Fe1 Li4 O6 Zn1 (C2)
functional: r2SCAN+U
net magnetic moment μ: 0.0 μB/atom

CaLaAl (C2/m)
functional: r2SCAN
net magnetic moment μ: 0.0 μB/atom

Cr4 Ge1 S8 (F-43m)
functional: r2SCAN
net magnetic moment μ: 0.0 μB/atom

Bi2 Co1 Sc6 (P-62m)
functional: r2SCAN
net magnetic moment μ: 0.4 μB/atom